Calculated properties

HfTiO4 (P21/c), +4.5% shear strain between [001] and [010]
functional: DFT-PBE
harmonic average of the effective mass of holes over crystal directions: 2.938 m_0
energy relative to the unstrained structure: 12.72 meV/atom
τ: 7.710 GPa

MgZnO2 (P3m1), -3% biaxial strain in the (10-10) plane
functional: vdW-DF-cx
harmonic average of the effective mass of holes over crystal directions: 1.222 m_0
energy relative to the unstrained structure: 20.14 meV/atom
average in-plane stress (tensile positive): -11.39 GPa

Mg2SnSiN4 (I-4, no. 82)
functional: DFT-PBE
harmonic average of the effective mass of holes over crystal directions: 1.105 m_0
arithmetic mean of the Voigt and Reuss shear moduli: 77.12 GPa
Young's modulus (Voigt–Reuss–Hill average): 196.2 GPa
elastic stiffness constant C11: 217.6 GPa
elastic stiffness constant C12: 94.80 GPa

CaF2 (Fm-3m), -1% biaxial strain in the (001) plane
functional: DFT-PBE
harmonic average of the effective mass of holes over crystal directions: 1.996 m_0
energy relative to the unstrained structure: 2.091 meV/atom
average in-plane stress (tensile positive): -1.766 GPa

Cs2PbSnI6 (Pmc21), +1.5% biaxial strain in the (001) plane
functional: DFT-PBE
remark: doubtful
harmonic average of the effective mass of holes over crystal directions: 1.148 m_0

LiBeAs (P4/nmm, no. 129)
functional: GLLB-SC
harmonic average of the effective mass of holes over crystal directions: 0.317 m_0

GeSiC2 (P-4m2, no. 115), biaxially strained by -2.25% in the (001) plane, cell otherwise fixed
functional: DFT (LDA)
harmonic average of the effective mass of holes over crystal directions: 0.434 m_0
energy relative to the unstrained structure: 18.66 meV/atom
average in-plane stress (tensile positive): -12.45 GPa

GaAlAsSb (P3m1, no. 156)
functional: DFT-r2SCAN
harmonic average of the effective mass of holes over crystal directions: 0.172 m_0

LuSBr (Pmmn, no. 59)
functional: rev-vdW-DF2
harmonic average of the effective mass of holes over crystal directions: 0.484 m_0

ZrSnHf2Si4O16 (Immm, no. 71), (001) biaxial strain, ε = -1.2%
functional: DFT-PBE
harmonic average of the effective mass of holes over crystal directions: 1.760 m_0
energy relative to the unstrained structure: 3.927 meV/atom
average in-plane stress (tensile positive): -5.155 GPa

BaAl2HfO6 (P4/mmm, no. 123), pressurized to 5 GPa
functional: DFT-PBEsol
remark: doubtful
harmonic average of the effective mass of holes over crystal directions: 2.042 m_0

corundum-type In2O3 (R-3c, no. 167), uniaxially strained by -1.5% along [0001]
functional: DFT-PBEsol
remark: doubtful
harmonic average of the effective mass of holes over crystal directions: 3.024 m_0

Ti3SiO8 (C2/m, no. 12), biaxially strained by +1.6% in the (001) plane, cell otherwise fixed
functional: DFT-PBE
harmonic average of the effective mass of holes over crystal directions: 2.315 m_0
average in-plane stress (tensile positive): 8.113 GPa

CuGaSSe (Cc, no. 9), (100) biaxial strain, ε = -2.4%
functional: RPBE
harmonic average of the effective mass of holes over crystal directions: 0.272 m_0
energy relative to the unstrained structure: 9.502 meV/atom
average in-plane stress (tensile positive): -2.921 GPa

Ba2TiZrO6 (P4/mmm)
functional: DFT-PBEsol
remark: doubtful
harmonic average of the effective mass of holes over crystal directions: 1.223 m_0

HfSnSi2O8 (P3, no. 143), pressurized to 4 GPa
functional: DFT-PBEsol
harmonic average of the effective mass of holes over crystal directions: 2.674 m_0